DFT results

We ran r²SCAN on Zr2Cu7 (space group C2/m) and found that its Zr 4d partial density of states at the Fermi level per eV per Zr atom is 1.35 and its Cu 3d partial density of states at the Fermi level per eV per Cu atom is 0.17.
When K3AtBr2 (space group P-3m1) is calculated with r²SCAN, the E_g (r2SCAN, no SOC) is 3.70 eV.
We ran r2SCAN+rVV10 shifted to the HSE06 gap on Zn3Te2Se (space group Cc) and found that its refractive index n along [010] at λ = 589 nm is 2.91, its refractive index at 589 nm for light polarized at 31° to a is 2.91 and its 589 nm refractive index for polarization 12° off the c-axis is 2.92.
When La3RuSn (space group P-1) is calculated with r²SCAN, the average La Bader charge is 1.00 e, the average Ru Bader charge is -1.43 e and the average Sn Bader charge is -1.56 e.
We ran r2SCAN+rVV10 shifted to the HSE06 gap on BaTaNbS6 (space group P3) and found that its n_∞ is 2.91, its electronic dielectric constant is 8.49, its n at 589 nm is 3.83, its static electronic birefringence is 0.211, its optical birefringence at 589 nm is 0.480 and its threshold energy for direct absorption of 1 per micrometer is 2.01 eV.
We ran r2SCAN+rVV10 on Y3SbTe2 (space group P-3m1) and found that its density of states at the Fermi level with spin-orbit coupling is 0.48 per eV per atom.
We ran r²SCAN on Ba2ZnGe2OS6 (space group P-421m) and found that its pressure derivative of the band gap is 44.8 meV/GPa, its calculated V(dE_g/dV) is -2.06 eV, its calculated slope of the minimum direct gap vs. ln(V/V_0) is -1.97 eV and its bulk modulus (K) is 45.9 GPa.
We ran r²SCAN on NiZn2 (space group P4/mmm) and found that its Ni 3d partial density of states at the Fermi level per eV per Ni atom is 0.36 and its Zn 3d partial density of states at the Fermi level per eV per Zn atom is 0.008.
We ran r2SCAN+U on Ra2Cu3O4Br2 (space group I4/mmm) and found that its convex hull distance ΔE_hull is 0.0 meV atom⁻¹, its mass density is 5.92 g/cm3 and its spin-orbit-corrected formation energy per atom is -1.645 eV/atom.
When TiSbS4 (space group C2/m) is calculated with r2SCAN+rVV10, the elastic stiffness constant C11 is 37.1 GPa, the elastic stiffness constant C12 is 18.3 GPa, the elastic stiffness constant C13 is 31.6 GPa, the elastic stiffness constant C22 is 127 GPa, the elastic stiffness constant C23 is 27.1 GPa and the elastic stiffness constant C33 is 108 GPa.
We ran r²SCAN on MnCu4In (space group F-43m) and found that its incompressibility is 126 GPa.
When Cs2CuI8 (space group P-1) is calculated with HSE06, the maximum absolute local magnetic moment on Cu (atomic-sphere integration) is 0.37 Bohr magnetons.
We ran r²SCAN on NbPd6Sb (space group P4/mmm) and found that its unscreened Drude plasma frequency ħω_p is 3.52 eV, its lowest principal unscreened plasma frequency is 3.25 eV, its total solar absorptance of an opaque surface is 39 %, its luminous transmittance of a 10 nm thick film is 16 %, its width of the hyperbolic frequency range is 0.00 eV and its interband ε_2 averaged over 800–2500 nm is 44.
When K3Mn2O8 (space group R-3m) is calculated with r2SCAN+U, the ε″ (interband, 3 eV) is 2.5 and the ε″ (interband, 5 eV) is 3.5.
We ran r2SCAN+rVV10 on BaSb2Se4 (space group P21/c) and found that its electron m* at 12° relative to the c axis is 0.30 m₀, its electron effective mass at 12° from the normal to the bc plane is 1.1 m₀ and its effective electron mass in the b direction is 2.7 m₀.
We ran r2SCAN+rVV10 on Na2GaAlSe4 (space group I-4) and found that its m_h (∥ ab) is 1.1 m₀ and its c-axis hole mass m_h,c is 0.42 m₀.